Calculations on ZrW3Fe8 (P3m1) with DFT-r2SCAN yield a d_NN(Fe–Fe) of 2.38 Å, a minimum W–Fe interatomic distance of 2.70 Å and a minimum Zr–Fe interatomic distance of 2.84 Å. With r²SCAN+U, we obtain for InWO2 (C2/m) a K_0 of 94 GPa. Calculations on RbLuMnTe3 (Cmcm) with r²SCAN+rVV10 yield a magnitude of the Mn spin magnetic moment with spin-orbit coupling of 4.23 μ_B. With DFT-r2SCAN, we obtain for La6ZnAl3 (P21/m) a bulk resistivity times mean free path along the axis where the product is largest of 47.6 ×10⁻¹⁶ Ω m². Calculations on BaCa2MgAu4 (R-3m) with DFT-r2SCAN yield an interband imaginary permittivity ε″ at 0.5 eV of 43, an interband imaginary permittivity ε″ at 0.75 eV of 37, an interband imaginary permittivity ε″ at 1 eV of 44, an interband imaginary permittivity ε″ at 1.25 eV of 36, an interband imaginary permittivity ε″ at 1.5 eV of 21 and an interband imaginary permittivity ε″ at 2 eV of 11. Calculations on Mn5O9F (P1) with r²SCAN+U+rVV10 yield an effective mass of electrons in the layer plane of 1.6 m₀, a conduction-band density-of-states effective mass of 1.7 m₀, an effective conduction band density of states (300 K) of 5.5e+19 per cm³, a gap to the next-higher conduction band in the same spin channel of 0.16 eV, an exchange splitting between the conduction band minima of the two spin channels of 1.03 eV and a hole mass of 11 m₀. Calculations on Hf6ZrTi2 (P6/mmm) with DFT-r2SCAN yield a σ_abs/V for a small spherical nanoparticle in water at λ = 400–700 nm of 13 μm²/μm³ and a σ_abs/V for a small spherical nanoparticle in water at λ = 700–1350 nm of 4.5 μm²/μm³. Calculations on IrPTe (Pbca) with r²SCAN with spin–orbit coupling yield a spin-orbit-induced spin splitting in the valence band of 0.00 meV, a linear spin-splitting coefficient for holes of 0.00 eV Å, a spin splitting of the conduction band of 0.00 meV and a conduction-band spin-splitting coefficient α of 0.00 eV Å. With DFT-r2SCAN, we obtain for La9Al3N2 (P-3m1) an average Bader volume of La of 26.9 Å³, an average Bader volume of Al of 40.0 Å³ and an average Bader volume of N of 13.7 Å³. Calculations on Li4RhSbO6 (C2) with r²SCAN shifted to the HSE06 gap yield a refractive index extrapolated to infinite wavelength of 1.98, a high-frequency relative permittivity of 3.93, a n(589 nm) of 2.02, a double refraction at long wavelengths of 0.108, a birefringence at 589 nm of 0.121 and an Abbe number (ν_d) of 33. Calculations on In(HF2)F2 (C2/c) with r²SCAN+rVV10 yield a density of states effective mass of holes of 16 m₀, an effective density of states at the valence band edge at 300 K of 1.7e+21 per cm³ and an energy spacing of the two uppermost valence bands of 0.00 eV. Calculations on LaPdO3 (Pnma) with DFT-r2SCAN yield a shear modulus μ of 33.1 GPa, a Young's modulus (Y) of 93.3 GPa, a Poisson ratio of 0.41, a volumetric mass density of 7.49 g/cm³, a bulk modulus of 173 GPa and an A_U of 0.92.